First-principles data

According to MACE-MPA-0 (machine-learned potential), W2CGe [No. 194] has a lowest ω_opt(Γ) (< 0 if imaginary) of 46.60 cm-1.

At the LDA level, NiCu2 [No. 139] shows a lowest ω_opt(Γ) (< 0 if imaginary) of 170.3 cm-1.

According to r2SCAN+D4, MgGaAlSe4 [No. 82] (at 4 GPa) has a lowest ω_opt(Γ) (< 0 if imaginary) of 85.56 cm-1, a mean high-frequency relative permittivity of 5.710, a polarization-averaged long-wavelength refractive index of 2.389 and an optical birefringence (extraordinary minus ordinary) of 0.035.

At the PBEsol level, Tl2Te5 [No. 87] shows a lowest ω_opt(Γ) (< 0 if imaginary) of 12.14 cm-1.